Simulation summary

r2SCANh run on Na2YAgI5Br (P1) (remark: doubtful: it includes the strain energy of another functional's geometry) finished: E_mix (ref. Na2YAgI6 and Na2YAgBr6, both R3) = -4.733 meV per atom